## tetragonal PtCoCu2Al4 (space group I4/mmm)
HSE12s results
remark: doubtful: it includes the strain energy of another functional's geometry
energy of mixing ΔE_mix (reference states: PtCu3Al4 and PtCo3Al4, both in space group Im-3m): 145.6 meV/atom

## PtCo2CuAl4 (space group I4/mmm)
r2SCAN results
remark: doubtful: the cell and its end members may not have kept one structure
energy of mixing ΔE_mix (reference states: PtCu3Al4 and PtCo3Al4, both in space group Im-3m): -10.30 meV/atom